aphthitalite (K3NaS2O8); LAK; heat of formation: -2.12 eV/atom
Ta2NbPS10 (space group Pmm2); PBEsol; heat of formation: -0.40 eV/atom